DFT results

[r²SCAN] (010) 180° DW in polar Pca21-phase HfO₂, tetragonal mode keeps its sign, polar-layer registry maintained, lattice strain of +3% in a and 0% in b, normal to the polar direction (remark: not checked against measurements; the functionals may have ended in unlike forms of the wall): wall energy = 278.5 mJ/m²